Simulation summary

- orthorhombic Sr₂Zn₄Ga₃Ge (C222, #21), indium replacing gallium (4-fold site), 1 in 9: PBEsol ΔE_sub 0.2 eV
- Ca2Mn3FeC4 (C2): PET-OMat-S (machine-learned potential) speed of sound (shear waves, polycrystal) 3.801 km s⁻¹, ΘD (elastic) 560.8 K
- La2Si2O7 (C2/m), (110) surface, 11.4 Å film: PBEsol ionization energy 5.5 eV
- TlNbOBr4 (C2), sheet, 1 layer: r2SCAN orientationally averaged effective hole mass (harmonic average) 0.609 m_e
- tetragonal Ca₃Pd₂Ag (P4/mmm, #123), (110) facet, 7.5 Å film: BEEF-vdW (remark: doubtful) N(E) within ~0.2 eV of EF 0.366 states/eV per atom
- rhombohedral Fe₃Ga₂ (R3̄m, #166), (101̄1) facet, 6.7 Å film: PBEsol+SOC theoretical E_gap 0.0 eV
- tetragonal SrHfPt (P4/nmm, #129), scandium replacing hafnium, 1 in 8: HSE06 ΔE_sub -0.3 eV
- tetragonal YTiNbIr₂ (I4̄m2, #119), platinum replacing iridium, 1 in 10: BEEF-vdW (remark: doubtful: it includes the strain energy of another functional's geometry) ΔE_sub 0.0 eV